Within PBEsol, a (001) slab of intermetallic TiAl2 (space group Cmcm) (5.6 Å film) is found to have a WF of 4.21 eV.

A (11-20) slab of intermetallic PtAu (space group P-6m2) (8.3 Å film) was studied in WC, where its WF equals 5.25 eV.

Within PBEsol, a (11-20) slab of cadmium chromium selenide CdCrSe2 (space group R3m) (8.3 Å film) is found to have a WF of 4.84 eV.

A (100) slab of titanium vanadium oxide TiVO4 (space group I-4m2) (7.5 Å film) was studied in PBE, where its WF equals 4.65 eV.

A (110) slab of MgAgAs-type SnAuLu (11.6 Å film) was studied in PBE, where its WF equals 3.74 eV.

A (10-11) slab of hexagonal GeSb2Te4 (3.7 Å film) was studied in PBE, where its WF equals 4.88 eV.

A 2D slab of PtTiSe3Te (space group Cm) (4 layers) was studied in optB86b-vdW (remark: doubtful), where its WF equals 4.69 eV.

A 2D slab of zirconium telluride ZrTe2 (space group P-3m1) (5 layers) was studied in LDA, where its WF equals 5.14 eV.

A 2D slab of VGe2As (space group R3m) (1 layer) was studied in rev-vdW-DF2, where its WF equals 4.62 eV.

Within PBE, a film, in (0001) orientation, of Ag (about 12 Å thick, with Cu for the outermost Ag) is found to have a WF of 4.50 eV.

Within PBE, a (0001) slab of Mo2As2O (space group R-3m) (6.3 Å film) is found to have a WF of 4.50 eV.

A (0001) slab of intermetallic Ti3Ag (space group P6_3/mmc) (7.2 Å film) was studied in PBEsol, where its WF equals 4.37 eV.